Formula; Case; Functional; Remark; Arrhenius activation energy of molecular desorption (250 °C) [eV]; Log10 of the rate constant of molecular desorption in s⁻¹ (150 °C); Log10 of the rate constant of molecular desorption in s⁻¹ (250 °C); Log10 of the rate constant of molecular desorption in s⁻¹ (350 °C); Log10 of the rate constant of molecular desorption in s⁻¹ (450 °C)
a-SiO₂ with an OH site density of 4.1 sites/nm²; pyrrole adsorbed, 1.45 nm² cell; transition-state theory on ωB97M-V//r2SCAN+rVV10; "not checked against measurements; one patch of a glass that a learned potential made; the reference surface relaxed to a lower form; the slab has a lower form"; 0.78; 6.9; 8.7; 9.9; 10.7